First-principles data

- monoclinic Sb₂SeTe₂(010) surface (Cm), d_slab = 6.3 Å: DFT (PBE) work function 4.62 eV